* orthorhombic Cs5Au3O2 (Pbam): HSE06 hybrid DFT calculated energy band gap 1.82 eV
* orthorhombic BeGaBS4 (P222): HSEsol calculated energy band gap 3.05 eV